First-principles data

HSE gives ScAlN2 (R-3m) (+3% uniaxial strain along [11-20], other dimensions held) a theoretical band gap of 1.9 eV.